Ta(110)/TaN-terminated ε-Fe2N-structured Ta<sub>2</sub>N(−12−11) stack
functional: r2SCAN+rVV10
reversible work per unit area to separate the interface into two free surfaces: 4.50 J m⁻²
work of adhesion (capped at twice the metal surface energy): 4.50 J m⁻²
contact angle θ: 55 °
interface spacing: 2.26 Å